cubic yttria (Ia3̄, cubic), Si at the Y position paired with Si at the Y position, charge +1, spin 1/2, on the Y site with 6 O at a mean 2.28 Å and the Y site with 6 O at a mean 2.28 Å, about C1 symmetry, nucleus: O with 4 Y at 2.22 to 2.39 Å, 2.39 Å from the atom with the most spin by DD-PBE0 on HSE06 geometries (remark: this charge is never the stable one) -> a_iso(¹⁷O) -17.4 MHz, uniaxial hyperfine constant b of the oxygen-17 nucleus (A∥ = a + 2b) -3.43 MHz, nuclear quadrupole coupling constant of ¹⁷O -1.11 MHz, ∫(ρ↑ − ρ↓) dV over the atom's Voronoi cell 0.061 electrons
hafnium orthosilicate (I4₁/amd, tetragonal), F at the O position paired with Y at the Hf position, charge +1, spin 1/2, about Cs symmetry, nucleus: O with 1 Si at 1.60 Å and 2 Hf at 2.14 to 2.30 Å, 2.66 Å from the atom with the most spin, mean of 2 alike by HSE06 -> a_iso(¹⁷O) -3.41 MHz, uniaxial hyperfine constant b of the oxygen-17 nucleus (A∥ = a + 2b) -10.5 MHz, ∫(ρ↑ − ρ↓) dV over the atom's Voronoi cell 0.059 electrons, local s-channel spin population (PAW-sphere projection) 0.001 electrons, spin-up minus spin-down p occupation in the atom's PAW sphere 0.053 electrons